DFT results

1. GaAl$_8$ (space group I4/mmm, tetragonal): r²SCAN unscreened Drude plasma frequency ħω_p 11.13 eV, unscreened plasma energy (minimum over polarisation directions) 11.06 eV, energy of the lowest plasmon mode 15.60 eV, −ε′/ε″ (633 nm) 1.5, fraction of incident sunlight absorbed by an opaque specimen 10 %, luminous transmittance of a 10 nm thick film 6 %